Calculated properties

Within HSE06-D3//r2SCAN+rVV10, AsH3 on the dehydroxylated, siloxane-bridged α-quartz SiO2(0001) surface (molecularly adsorbed at 0.70 per nm²) (remark: not checked against measurements) is found to have an adsorption energy (negative if bound) of -0.26 eV. Within ωB97M-V//r2SCAN+rVV10, NF3 on an a-Al2O3 surface with an OH density of 7.2 nm⁻² (molecularly adsorbed at 0.90 per nm²) (remark: not checked against measurements; one small patch, and a learned potential made the glass; the surface is metastable, as it has a lower form) is found to have an adsorption energy (negative if bound) of -0.39 eV. Within CCSD(T)-corrected RPA+rSE//r2SCAN+rVV10, BCl3 on Si(100)-(2×1) bearing an OH–H pair on every dimer in the same-side (non-alternating) arrangement along the row (molecularly adsorbed at 0.85 per nm²) (remark: not checked against measurements; at best metastable, as a reacted form is lower in r2SCAN+rVV10) is found to have an adsorption energy (negative if bound) of -1.09 eV. Within vdW-DF2, HNMe2 adsorbed on Ru(0001), with a full layer of H in fcc hollows (molecularly adsorbed at 0.99 per nm²) (remark: not checked against measurements) is found to have an adsorption energy (negative if bound) of -0.47 eV. Within r2SCAN+rVV10, β-phase Si3N4(0001) with 6.0 NH2 and 6.0 NH per square nanometre and HfF4 adsorbed on it (molecularly adsorbed at 0.67 per nm²) (remark: not checked against measurements) is found to have an adsorption energy (negative if bound) of -1.62 eV. Hf(NEt2)4 adsorbed on Mo(110), with half a layer of O in threefold hollows (2×1) (molecularly adsorbed at 0.55 per nm²) was studied in r2SCAN+rVV10 (remark: not checked against measurements; at best metastable, as a reacted form is lower in r2SCAN+rVV10), where its adsorption energy (negative if bound) equals -2.18 eV. Si(OEt)4 adsorbed on hydroxylated monoclinic HfO2(-111), with 2.3 terminal OH, 2.3 bridging OH and 2.3 H2O per nm² (coverage 0.76 per nm², intact) was studied in ωB97M-V//r2SCAN+rVV10 (remark: not checked against measurements), where its adsorption energy (negative if bound) equals -1.49 eV. Within RPBE//rev-vdW-DF2, adsorbed HF on Rh(211) (remark: the same calculation in rev-vdW-DF2 missed its lab check) is found to have an adsorption energy E_ads (negative = bound) of -0.09 eV. GaBr3 adsorbed on the clean Cu(111) surface (molecularly adsorbed at 1.14 per nm²) was studied in r2SCAN+rVV10 (remark: this method missed its lab check; counts from the monomer, though the vapour can be largely dimers; at best metastable, as a reacted form is lower in r2SCAN+rVV10), where its adsorption energy (negative if bound) equals -2.30 eV. SiF2 on NH-terminated TiN(111), with 1 ML NH in the next-layer N sites (molecularly adsorbed at 1.08 per nm²) was studied in rev-vdW-DF2 (remark: not checked against measurements; an idealized termination), where its adsorption energy (negative if bound) equals -2.28 eV. HNMe2 adsorbed on bare C54-TiSi2(001) (coverage 0.64 per nm², intact) was studied in r2SCAN+rVV10 (remark: not checked against measurements; the thin slab distorts; the surface is metastable, as it has a lower form), where its adsorption energy (negative if bound) equals -1.48 eV. surface-bound SiBr2 on silicon-terminated Mo5Si3(110) was studied in r2SCAN+rVV10//rev-vdW-DF2 (remark: the same calculation in rev-vdW-DF2 missed its lab check), where its adsorption energy E_ads (negative = bound) equals -2.96 eV and its reaction energy to form it from the gases HBr, SiH4 and H2 equals -2.90 eV.